bare Co(0001), ordered monolayer of the carboxylic acid C11H5F17O2 (R-COOH → RCOO* + ½ H2, R = 1H,1H,2H,2H-perfluorodecyl), 3.17 molecules per nm², 1 per cell; rev-vdW-DF2 (remark: not checked against measurements; uncertain by about 0.2 μB); FM slab spin moment difference, coated minus uncoated -0.1 μB per molecule
bare Ni(111) substrate, ordered monolayer of the thiol C6H6S (R-SH → RS* + ½ H2, R = phenyl), surface density 3.21 molecules per nm², 1 in each cell; r2SCAN+rVV10 on rev-vdW-DF2 geometries (remark: not checked against measurements; uncertain by about 0.2 μB; a ring has leant over, and binds through its carbons); FM slab spin moment difference, coated minus uncoated -1.2 μB per molecule